Computed values

formula	symmetry	method	magnetic moment [μB per atom]
Cs2KCuF6	Fm-3m	r²SCAN+U	0.00
RbSb	P212121	HSE	0.00
Mn3Al2B2	P2/m	r²SCAN	0.00
Pd3Cu13	Amm2	r²SCAN	0.00